[r²SCAN] KNa₂CuO₂ (space group I4mm, no. 107): highest phonon frequency = 712 cm-1, highest longitudinal phonon frequency at gamma = 712 cm-1, mean phonon frequency = 232 cm-1, Debye temperature of the mean phonon frequency = 445 K, widest phonon gap = 188 cm-1, zero point energy = 43.1 meV/atom
[r2SCAN+rVV10] RbTbSe₂ (space group R-3m, no. 166): highest phonon frequency = 203 cm-1, highest longitudinal phonon frequency at gamma = 203 cm-1, mean phonon frequency = 113 cm-1, Debye temperature of the mean phonon frequency = 216 K, widest phonon gap = 0 cm-1, zero point energy = 21.0 meV/atom
[r²SCAN] Sr₃Ti₂RuO₉ (space group P-3m1, no. 164) (remark: has imaginary modes; may be too low, without LO-TO splitting): highest phonon frequency = 822 cm-1
[r2SCAN+U] Mg₃CoO₄ (space group Cmmm, no. 65): highest phonon frequency = 673 cm-1, highest longitudinal phonon frequency at gamma = 670 cm-1, mean phonon frequency = 374 cm-1, Debye temperature of the mean phonon frequency = 718 K, widest phonon gap = 0 cm-1, zero point energy = 69.6 meV/atom